## Ag5BiSeS3 (P-1)
r2SCAN+rVV10 results
calculated direct gap Eg^dir: 0.62 eV

## Al₃ScC₃ (Pnma)
HSE06's gap, shifted by Allen-Heine-Cardona theory (r2SCAN) and a learned potential's expansion (of a structure that only it relaxed) results
band gap at 300 K using r2SCAN phonons: 0.80 eV

## ZnInTe (Pmm2)
r2SCAN+rVV10 results
total magnetic moment per atom: 0.00 μ_B/atom

## Zn2MoO5 (P21/c)
DFT-r2SCAN results
mean atomic volume: 12.8 Å³ per atom

## Rh₃Te₈ (R3̄)
DFT-r2SCAN results
incompressibility: 66 GPa

## Ba2ZrMoO6 (P4/mmm)
DFT-HSE06 results
mean atomic volume: 14.0 Å³ per atom

## In₂NiCaO₅ (Pbam)
r2SCAN+U results
mean atomic volume: 12.0 Å³ per atom

## IrFe₂MnB₂ (I4₁md)
DFT-r2SCAN results
remark: the magnetic order is undecided
total magnetic moment per atom: 1.42 μ_B/atom

## Al₂Cr₃Ge (P3̄m1), (011̄1) slab
DFT-r2SCAN results
surface energy per unit area: 1.21 J m⁻²

## IrAsS₃ (Cc)
r2SCAN+rVV10 results
calculated Eg: 1.24 eV

## PbSi₆ (R3̄m)
DFT-r2SCAN results
E_form: 0.16 eV atom⁻¹

## Pd₈CoTiSc₂ (P4/mmm), j: 0.5, double counting: fixed, bands: pbesol, kelvin: 600
PBEsol+DMFT at 600 K with J = 0.5 eV and a fixed double counting, paramagnetic results
energy gap from paramagnetic DMFT: 0.0 eV

## GaZnMn₆Nb₂Zr₂ (P3̄m1)
DFT-r2SCAN results
E_form: -0.18 eV atom⁻¹

## Ag₂LaBa₂ (P4/mmm)
DFT-r2SCAN results
density: 5.31 g/cm^3
decomposition energy ΔEd (compound minus competing phases): 115 meV/atom
crystal binding energy relative to isolated atoms: 2.85 eV atom⁻¹
density of states at the Fermi energy: 1.02 per eV per atom

## SnZnN₂ (Pmc2₁)
DFT-r2SCAN results
shear modulus: 71 GPa
Young's modulus E: 184 GPa

## Ti₉Li₈C₇₉ (Cmmm)
DFT-r2SCAN results
density: 2.58 g/cm^3
decomposition energy ΔEd (compound minus competing phases): 58 meV/atom
crystal binding energy relative to isolated atoms: 6.98 eV atom⁻¹
density of states at the Fermi energy: 0.15 per eV per atom

## Al₂Ga₂ZnAs₄S (R3m)
DFT-HSE06 results
E_form: -0.61 eV atom⁻¹

## V₂NbO₃ (P4/mmm)
DFT-r2SCAN results
mean atomic volume: 11.0 Å³ per atom

## RuSiO6 (P-421m)
r2SCAN+rVV10 results
total magnetic moment per atom: 0.00 μ_B/atom

## TiNb4Te2S6 (P-1), (01-2) surface
DFT-r2SCAN results
surface energy per unit area: 0.30 J m⁻²

## V₂TiO₄ (Pnma)
r2SCAN+U results
total magnetic moment per atom: 0.00 μ_B/atom

## TiGaO₃ (P2₁/c)
r2SCAN+U results
total magnetic moment per atom: 0.00 μ_B/atom

## AgCaSrF₅ (P2₁2₁2₁)
DFT-r2SCAN results
mean atomic volume: 14.2 Å³ per atom

## CoSrSb₂S₅ (P2₁2₁2₁)
r2SCAN+rVV10 results
mean atomic volume: 22.5 Å³ per atom

## Fe₂TmTe₄ (P3̄m1), (101̄1) slab
DFT-r2SCAN results
surface energy per unit area: 0.26 J m⁻²

## Fe2CuAuP2 (Cm)
r2SCAN+rVV10 results
E_form: -0.21 eV atom⁻¹

## Nb₇S₉ (R3)
r2SCAN+rVV10 results
remark: the magnetic order is undecided
total magnetic moment per atom: 0.00 μ_B/atom

## Au2GeMoO6 (P-4)
DFT-r2SCAN results
E_form: -1.27 eV atom⁻¹

## Ba4Mn2Ti2O11 (P42/mmc)
DFT-r2SCAN results
E_form: -2.97 eV atom⁻¹

## Ag₂W₅Mg₃ (Pmma)
DFT-r2SCAN results
mean atomic volume: 16.9 Å³ per atom

## Fe₂NiLi₂O₅ (C2/m)
r2SCAN+U results
mean atomic volume: 9.7 Å³ per atom

## Zr3As (I4/mmm)
DFT-r2SCAN results
total magnetic moment per atom: 0.17 μ_B/atom